{"formula": "Y2TaNbO8", "sg": "C2", "case": "neutral Y vacancy (site 2 of 2), 24-atom cell", "xc": "DFT (PBE)", "total spin moment per cell [Bohr magnetons]": 3, "largest single-site spin moment (m_max) [Bohr magnetons]": 0.594}
{"formula": "Hf2ZrSSe5", "sg": "P3m1", "case": "Nb substituting for Hf (site 1 of 2), 1 in 14", "xc": "r²SCAN0", "total spin moment per cell [Bohr magnetons]": 1, "largest single-site spin moment (m_max) [Bohr magnetons]": 0.626}
{"formula": "PbFCl-type samarium oxychloride", "case": "neutral V_O defect, 24-atom host supercell", "xc": "HSE06 hybrid DFT", "total spin moment per cell [Bohr magnetons]": 42, "largest single-site spin moment (m_max) [Bohr magnetons]": 5.064}
{"formula": "TaK2SbO6", "sg": "P4/mmm, #123", "case": "N_O defect (next to 2 Ta), 8.33% N substitution", "xc": "r2SCAN meta-GGA", "total spin moment per cell [Bohr magnetons]": 1.031, "largest single-site spin moment (m_max) [Bohr magnetons]": 0.642}